First-principles data

compound, case, method, remark, "C 1s binding energy (referenced to the vacuum level of the adsorbate-free surface, calibrated to one measured line) [eV]"
α-cristobalite SiO2(101) at a surface fluorine coverage of 4.9 nm⁻², "C atom (bonded to 3 H and N; one of 2 alike) of intact adsorbed SiMe3(NMe2), at a coverage of 0.61/nm²", r2SCAN ΔSCF on r2SCAN+rVV10 geometries, "its lab check passed, but had no case like this", 291.95